MgZrN<sub>2</sub> (R-3m) | PET-OMat-S (machine-learned potential) | isotropic shear modulus μ (Hill approximation) 119.8 GPa | polycrystalline Young's modulus (Hill) 292.2 GPa | Poisson's ratio from the Hill-averaged bulk and shear moduli 0.219 | longitudinal acoustic velocity (polycrystalline average) 8.060 km/s | speed of sound (shear waves, polycrystal) 4.834 km/s | elastic-constant Debye temperature T<sub>D</sub> 702.9 K
Hf<sub>4</sub>CN(110) surface (I4<sub>1</sub>md), 10.7 Å film | HSE06 | theoretical band gap 0.00 eV